Calculated properties

[r2SCAN+rVV10] a shorted capacitor of polar (Pca21) Hf0.5Zr0.5O2 (001) between Ta-ended TaN(111) electrodes, 8 cation planes thick, ordered alloy, rock-salt TaN strained to fit the film, abrupt single-domain model, polarization counted from cubic fluorite, with 1/2 F added for each outermost cation at its top interface, polarized away from the top interface (remark: not checked against measurements; an electrode reconstructed): out-of-plane zero-field polarization of the structure at the film center, relative to cubic fluorite = 58.4 μC/cm², D-field in the middle of the film = 59.5 μC/cm², out-of-plane strain ε_zz in the middle of the film (vs. bulk at the same in-plane lattice constants) = -0.3 %
[r2SCAN+rVV10] short-circuited capacitor of tetragonal P42/nmc ZrO₂(100) with N-terminated TiN(111) electrodes, film of 8 cation layers held to the polar phase's cell, pseudocubic indexing, 4-fold axis in-plane and aligned with the polar phase's long axis, rock-salt (B1) TiN in-plane strained to the film, abrupt, single domain (remark: not checked against measurements; an electrode reconstructed): out-of-plane zero-field polarization of the structure at the film center, relative to cubic fluorite = 3.1 μC/cm², D-field in the middle of the film = 3.1 μC/cm², out-of-plane strain ε_zz in the middle of the film (vs. bulk at the same in-plane lattice constants) = 0.3 %
[r2SCAN+rVV10] slab of Pca2_1 HfO₂(111) in contact on both sides with the (111) surface of short-circuited chromium electrodes, t = 6 cation planes, Cr (bcc) strained to film, abrupt, single-domain, P relative to Fm-3m fluorite (remark: not checked against measurements; the electrode is strained by up to 5.6%): out-of-plane zero-field polarization of the structure at the film center, relative to cubic fluorite = 37.8 μC/cm², out-of-plane strain ε_zz in the middle of the film (vs. bulk at the same in-plane lattice constants) = -0.1 %
[r2SCAN+rVV10] short-circuited VN(111)/Ga₀.₆₇Sc₀.₃₃N(0001)/VN(111) capacitor with a wurtzite film and N-terminated electrodes, 8 cation layers thick, ordered alloy with minority cations in zigzag chains, rock-salt VN strained to match the film, abrupt interfaces, single domain (remark: not checked against measurements; an electrode reconstructed): out-of-plane polarization change ΔP_z from the layered hexagonal phase to the film-center structure at zero field = 112.5 μC/cm², D-field in the middle of the film = 111.4 μC/cm², out-of-plane strain ε_zz in the middle of the film (vs. bulk at the same in-plane lattice constants) = -0.1 %
[r2SCAN+rVV10] Mo/o-Hf₀.₅Zr₀.₅O₂/Mo stack in short circuit ((001)-oriented Pca2_1 film, (110)-oriented metal), 8 cation planes thick, ordered alloy, bcc Mo strained to fit the film, abrupt single-domain model, polarization counted from cubic fluorite, with Mo in place of all the outermost cations and 1 O added for each outermost cation at its top interface, polarized toward the top interface (remark: not checked against measurements): out-of-plane zero-field polarization of the structure at the film center, relative to cubic fluorite = 60.2 μC/cm², D-field in the middle of the film = 62.0 μC/cm², out-of-plane strain ε_zz in the middle of the film (vs. bulk at the same in-plane lattice constants) = -0.3 %, average out-of-plane polar displacement of cations relative to anions in the bulk = 0.29 Å
[r2SCAN+rVV10] a shorted capacitor of wurtzite AlN (0001) between TaC(110) electrodes, 8 cation planes thick, rock-salt TaC strained to fit the film, abrupt single-domain model (remark: not checked against measurements; an electrode reconstructed): out-of-plane polarization change ΔP_z from the layered hexagonal phase to the film-center structure at zero field = 134.9 μC/cm², D-field in the middle of the film = 134.6 μC/cm², out-of-plane strain ε_zz in the middle of the film (vs. bulk at the same in-plane lattice constants) = 0.0 %
[r2SCAN+rVV10] W/o-ZrO₂/W stack in short circuit ((001)-oriented Pca2_1 film, (110)-oriented metal), 8 cation planes thick, bcc W strained to fit the film, abrupt single-domain model, polarization counted from cubic fluorite, with 1/2 F added for each outermost cation at its top interface, polarized away from the top interface (remark: not checked against measurements): out-of-plane zero-field polarization of the structure at the film center, relative to cubic fluorite = 60.3 μC/cm², D-field in the middle of the film = 61.9 μC/cm², out-of-plane strain ε_zz in the middle of the film (vs. bulk at the same in-plane lattice constants) = -0.3 %, average out-of-plane polar displacement of cations relative to anions in the bulk = 0.29 Å
[r2SCAN+rVV10] shorted MIM structure with nickel-terminated NiAl(001) plates and a (001)-oriented P4mm PbTiO₃ insulator, 16 cation planes thick, ending in TiO₂ below and PbO above, CsCl-type NiAl strained to fit the film, abrupt single-domain model, polarized toward the top interface (remark: not checked against measurements): out-of-plane polarisation P_⊥ (film-centre structure, zero field) = 85.0 μC/cm², D-field in the middle of the film = 83.9 μC/cm², out-of-plane strain ε_zz in the middle of the film (vs. bulk at the same in-plane lattice constants) = -0.8 %, average out-of-plane polar displacement of cations relative to anions in the bulk = 0.41 Å